{"formula": "MgO", "sg": "Fm-3m", "case": "Li on Mg's site next to Li on Mg's site, charge -1, spin 1/2, about C2v symmetry, nucleus: O with 6 Mg at 2.10 to 2.17 Å, 2.78 Å from the atom with the most spin", "xc": "hybrid DFT (HSE06)", "remark": "HSE06, which gave the structure, may spread the hole too far", "l = 1 component of the spin population in the atom's PAW sphere [electrons]": 0.093}
{"formula": "wurtzite AlN", "case": "Pd atom occupying an Al lattice site (Pd(Al)), charge -2, spin 1/2, about Cs symmetry, nucleus: N with 3 Al at 1.79 to 1.82 Å and 1 Pd at 2.20 Å, 2.2 Å from the atom with the most spin, mean of 2 alike", "xc": "hybrid DFT (HSE06)", "l = 1 component of the spin population in the atom's PAW sphere [electrons]": 0.029}
{"formula": "monoclinic ZrO2", "sg": "P2_1/c", "case": "Ir atom occupying a Zr lattice site (Ir(Zr)), charge -2, spin 1/2, about C1 symmetry, nucleus: O with 1 Ir at 1.93 Å and 2 Zr at 2.03 to 2.14 Å, 1.93 Å from the atom with the most spin", "xc": "hybrid DFT (HSE06)", "remark": "this charge is never the stable one", "l = 1 component of the spin population in the atom's PAW sphere [electrons]": 0.065}
{"formula": "baddeleyite-type HfO2", "case": "Ba atom occupying a Hf lattice site next to Cu at an interstitial site (Ba(Hf)–Cu(i)), charge 0, spin 1/2, about C1 symmetry, nucleus: O with 1 Cu at 1.90 Å, 2 Hf at 2.02 to 2.13 Å and 1 Ba at 2.46 Å, 1.9 Å from the atom with the most spin", "xc": "hybrid DFT (HSE06)", "l = 1 component of the spin population in the atom's PAW sphere [electrons]": 0.073}